amorphous titanium-oxygen (33.3 at.% Ti and 66.7 at.% O), Si at the Ti position (Si_Ti), mean across sites, Fermi energy at the valence band edge, with elemental silicon and omega titanium as reference phases by r2SCAN meta-GGA (remark: the same calculation in HSE06 failed its lab check; a learned potential made the glass) -> ΔE_f (charge state +1) 1.25 eV, ΔE_f (charge state 0) 1.54 eV, ΔE_f (charge state -1) 4.44 eV, ΔE_f (charge state -2) 7.48 eV